Within HSE06+D3, a two-dimensional (2D) nanosheet of InGa5Se5S (Cm) (N = 2 layers) is found to have a theoretical band gap of 2.39 eV.